Y3AlO6 (space group Cmc21) | G0W0 from r2SCAN | calculated G0W0 band gap 6.74 eV
Ag16PdIn15Te24Se8 (space group P1) | r2SCAN+rVV10 | bulk modulus 47 GPa
Ti2CuSi2 (space group P4/mnc) | DFT (r2SCAN) | cell volume per atom 14.2 Å³/atom
cubic Laves phase HfFe2, (3 3 1) surface plane | DFT (r2SCAN) | surface energy 2.75 J/m2